DFT results

Formula  Symmetry  Case  Method  Lowest zone-centre optic mode frequency (negative when imaginary) [cm⁻¹]
cubic Ta2WCo  Fm-3m  using the Ta2WRu cell parameters  DFT-r2SCAN  144.8
rhombohedral KLaSe2  R-3m  using the KSmSe2 cell parameters  DFT-r2SCAN  104.2